DFT results

With r2SCAN on HSE06 geometries, we obtain for Cl on O's site next to Zr on Al's site in α-Al2O3 (R-3c) (charge 0, spin 1, about C1 symmetry) (remark: the ground state is unsure) a combined contribution of all aluminum atoms to the net spin magnetisation of 0.10 electrons, a combined contribution of all chlorine atoms to the net spin magnetisation of 0.14 electrons, a combined contribution of all oxygen atoms to the net spin magnetisation of 0.50 electrons and a combined contribution of all zirconium atoms to the net spin magnetisation of 1.27 electrons. With r2SCAN on HSE06 geometries, we obtain for the (Y_Al–Mg_Al) defect complex in wurtzite AlN (P63mc) (0 charge state, S = 1/2, symmetry close to Cs) a combined contribution of all aluminum atoms to the net spin magnetisation of 0.00 electrons, a combined contribution of all magnesium atoms to the net spin magnetisation of 0.00 electrons, a combined contribution of all nitrogen atoms to the net spin magnetisation of 0.96 electrons and a combined contribution of all yttrium atoms to the net spin magnetisation of 0.04 electrons.